With r²SCAN+SOC, we obtain for cesium silver indium chloride double perovskite a undoped carriers of each sign (900 K) of 7e+15 per cm³. Calculations on Ba2 Cu2 La1 Nb1 O8 (I4/mcm, #140) with r²SCAN and HSE06 (remark: has imaginary modes) yield an electronic permittivity of 4.94, a refractive index of 2.22, a birefringence of 0.165, a reflectance below the gap of 0.144, an electronic polarisability of 25.7 Å³ per formula unit and a highest polar longitudinal frequency of 709 cm-1. With r²SCAN, we obtain for Cu2 Na2 S4 Zr1 (C2/m, #12) a nearest neighbours (Cu–S) of 2.27 Å, a nearest neighbours (Zr–S) of 2.60 Å and a nearest neighbours (Na–S) of 2.86 Å. Calculations on electrons as charge carriers in Al2 Mg1 Se4 (R-3m, #166) with HSE06+SOC yield a Seebeck coefficient at 300 K (doping 1e+18 per cm³) of -292 μV/K, a Seebeck coefficient at 300 K (doping 1e+19 per cm³) of -120 μV/K, a Seebeck coefficient at 300 K (doping 1e+20 per cm³) of -62 μV/K and a Seebeck coefficient at 300 K (doping 1e+21 per cm³) of -55 μV/K.